Simulation summary

Q: What does r2SCAN meta-GGA give for V2W4O17 (space group C2/m)?
A: The density ρ is 5.60 g/cm^3, the energy above the lowest-energy combination of other phases is 147 meV atom⁻¹ and the cohesion energy is 6.11 eV atom⁻¹.

Q: What does r2SCAN meta-GGA give for Pb4Ho3LuO14 (space group R-3m)?
A: The density ρ is 9.56 g/cm^3 and the energy above the lowest-energy combination of other phases is 12 meV atom⁻¹.

Task: estimate the r2SCAN meta-GGA result for NaPd2Si2 (space group I4/mmm).
Answer: density ρ 5.72 g/cm^3, energy above the lowest-energy combination of other phases 25 meV atom⁻¹, cohesion energy 4.21 eV atom⁻¹ and total DOS at the Fermi energy 0.38 per eV per atom

Q: What does r2SCAN meta-GGA give for Co5Ni3 (space group Cmmm)?
A: The density ρ is 9.18 g/cm^3, the energy above the lowest-energy combination of other phases is 20 meV atom⁻¹, the cohesion energy is 4.70 eV atom⁻¹ and the total DOS at the Fermi energy is 0.85 per eV per atom.

Q: What does r2SCAN+rVV10 give for LiBaMg3Te4I (space group P213)?
A: The density ρ is 4.11 g/cm^3 and the cohesion energy is 3.33 eV atom⁻¹.

Q: What does r2SCAN+rVV10 give for KY2Bi20Cu12O24Se10 (space group Pmm2)?
A: The density ρ is 8.66 g/cm^3, the energy above the lowest-energy combination of other phases is 59 meV atom⁻¹, the cohesion energy is 4.07 eV atom⁻¹ and the total DOS at the Fermi energy is 0.25 per eV per atom.

Task: estimate the r2SCAN meta-GGA result for Ni3Pt13Cu2 (space group Cmmm).
Answer: density ρ 18.46 g/cm^3, energy above the lowest-energy combination of other phases 16 meV atom⁻¹, cohesion energy 5.42 eV atom⁻¹ and total DOS at the Fermi energy 0.82 per eV per atom

Q: What does r2SCAN meta-GGA give for LiTa2N3 (space group P3112)?
A: The density ρ is 11.48 g/cm^3, the energy above the lowest-energy combination of other phases is 38 meV atom⁻¹, the cohesion energy is 6.62 eV atom⁻¹ and the total DOS at the Fermi energy is 0.19 per eV per atom.

Task: estimate the r2SCAN meta-GGA result for Mg5TeSe4 (space group I4/mmm).
Answer: density ρ 4.32 g/cm^3, energy above the lowest-energy combination of other phases 53 meV atom⁻¹ and cohesion energy 3.43 eV atom⁻¹

Task: estimate the r2SCAN+rVV10 result for corundum-type Mg4Ta2O9 (space group P-3c1).
Answer: density ρ 6.27 g/cm^3, energy above the lowest-energy combination of other phases -24 meV atom⁻¹ and cohesion energy 6.43 eV atom⁻¹

Task: estimate the r2SCAN meta-GGA result for RuIr4 (space group I4/m).
Answer: density ρ 20.56 g/cm^3, energy above the lowest-energy combination of other phases 8 meV atom⁻¹, cohesion energy 6.99 eV atom⁻¹ and total DOS at the Fermi energy 0.83 per eV per atom

Q: What does r2SCAN+rVV10 give for Sr2ZnN2 (space group I4/mmm)?
A: The density ρ is 4.76 g/cm^3, the energy above the lowest-energy combination of other phases is -146 meV atom⁻¹ and the cohesion energy is 3.80 eV atom⁻¹.

Task: estimate the r2SCAN+rVV10 result for AgHfF7 (space group P21).
Answer: density ρ 5.97 g/cm^3, energy above the lowest-energy combination of other phases 104 meV atom⁻¹ and cohesion energy 4.49 eV atom⁻¹

Task: estimate the r2SCAN+U+rVV10 result for Ni6Mo2Sb2O17 (space group P-1).
Answer: density ρ 5.57 g/cm^3 and energy above the lowest-energy combination of other phases 88 meV atom⁻¹

Task: estimate the r2SCAN+rVV10 result for ScThO3 (space group Pnma).
Answer: density ρ 8.13 g/cm^3, energy above the lowest-energy combination of other phases 226 meV atom⁻¹, cohesion energy 7.47 eV atom⁻¹ and total DOS at the Fermi energy 0.18 per eV per atom

Q: What does r2SCAN+rVV10 give for Cs3InS3 (space group C2/m)?
A: The density ρ is 3.94 g/cm^3, the energy above the lowest-energy combination of other phases is -39 meV atom⁻¹ and the cohesion energy is 3.35 eV atom⁻¹.

Task: estimate the r2SCAN+rVV10 result for InTa3S6 (space group P-62m).
Answer: density ρ 6.47 g/cm^3, cohesion energy 5.75 eV atom⁻¹ and total DOS at the Fermi energy 0.433 per eV per atom

Q: What does DFT (PBEsol) give for Sc5InN5 (space group P4/mmm)?
A: The density ρ is 4.93 g/cm^3, the energy above the lowest-energy combination of other phases is 111 meV atom⁻¹ and the total DOS at the Fermi energy is 0.10 per eV per atom.

Q: What does r2SCAN+rVV10 give for Y6HfN6F2 (space group R-3m)?
A: The density ρ is 6.67 g/cm^3, the energy above the lowest-energy combination of other phases is 32 meV atom⁻¹, the cohesion energy is 6.64 eV atom⁻¹ and the total DOS at the Fermi energy is 0.17 per eV per atom.

Task: estimate the r2SCAN meta-GGA result for Hf3N2 (space group R3m).
Answer: density ρ 13.46 g/cm^3, energy above the lowest-energy combination of other phases 107 meV atom⁻¹, cohesion energy 7.23 eV atom⁻¹ and total DOS at the Fermi energy 0.48 per eV per atom

Task: estimate the r2SCAN+rVV10 result for alpha-ZnP2.
Answer: density ρ 3.62 g/cm^3, energy above the lowest-energy combination of other phases -107 meV atom⁻¹ and cohesion energy 3.24 eV atom⁻¹
When it is measured, the density is 3.51 g/cm³ (tetragonal).

Task: estimate the r2SCAN meta-GGA result for PtSnGe (space group P21/c).
Answer: density ρ 10.27 g/cm^3, energy above the lowest-energy combination of other phases 16 meV atom⁻¹, cohesion energy 4.66 eV atom⁻¹ and total DOS at the Fermi energy 0.38 per eV per atom

Task: estimate the r2SCAN meta-GGA result for CaDyScO4 (space group Pnma).
Answer: density ρ 5.91 g/cm^3

Task: estimate the r2SCAN meta-GGA result for Mg6SeS5 (space group C2/m).
Answer: density ρ 2.95 g/cm^3, energy above the lowest-energy combination of other phases 9 meV atom⁻¹ and cohesion energy 3.93 eV atom⁻¹

Q: What does r2SCAN meta-GGA give for ZnWN2 (space group P6_3/mmc)?
A: The density ρ is 11.71 g/cm^3, the energy above the lowest-energy combination of other phases is 35 meV atom⁻¹ and the cohesion energy is 5.17 eV atom⁻¹.

Q: What does r2SCAN meta-GGA give for LaNiSb (space group P63/mmc)?
A: The density ρ is 7.42 g/cm^3, the energy above the lowest-energy combination of other phases is 55 meV atom⁻¹, the cohesion energy is 4.68 eV atom⁻¹ and the total DOS at the Fermi energy is 0.34 per eV per atom.

Q: What does r2SCAN meta-GGA give for Cd3SnP2Se2 (space group P-4m2)?
A: The density ρ is 5.18 g/cm^3, the energy above the lowest-energy combination of other phases is 20 meV atom⁻¹ and the cohesion energy is 2.74 eV atom⁻¹.

Q: What does r2SCAN meta-GGA give for Re24CuB32 (space group P-3m1) (nonmagnetic calculation)?
A: The density ρ is 14.15 g/cm^3, the cohesion energy is 6.99 eV atom⁻¹ and the total DOS at the Fermi energy is 0.234 per eV per atom.

Q: What does HSEsol give for AgIn26As26I (space group F-43m)?
A: The density ρ is 5.69 g/cm^3 and the energy above the lowest-energy combination of other phases is 39 meV atom⁻¹.

Task: estimate the r2SCAN+rVV10 result for Na2LiBa4AgTe4F4 (space group P-4m2).
Answer: density ρ 5.24 g/cm^3, energy above the lowest-energy combination of other phases 22 meV atom⁻¹ and cohesion energy 4.32 eV atom⁻¹

Q: What does r2SCAN+rVV10 give for Y5Ta2O12 (space group C2/m)?
A: The density ρ is 6.56 g/cm^3, the energy above the lowest-energy combination of other phases is 39 meV atom⁻¹, the cohesion energy is 7.50 eV atom⁻¹ and the total DOS at the Fermi energy is 0.06 per eV per atom.

Task: estimate the r2SCAN+rVV10 result for AgNiVO4 (space group R-3).
Answer: density ρ 5.08 g/cm^3, energy above the lowest-energy combination of other phases 48 meV atom⁻¹ and cohesion energy 5.17 eV atom⁻¹